We ran ωB97X-D3(BJ) on the transition state of the gas-phase ligand exchange SiF4 + SiH2I2 → SiF3I + SiH2FI (singlet path) and found that its distance between the Si and F atoms of the bond being broken is 1.98 Å, its breaking-bond Si-F MBO is 0.47, its distance between the Si and I atoms of the bond being broken is 2.68 Å, its breaking-bond Si-I MBO is 0.66, its forming Si–I bond length is 2.48 Å and its MBO(Si···I) for the bond being formed is 0.92.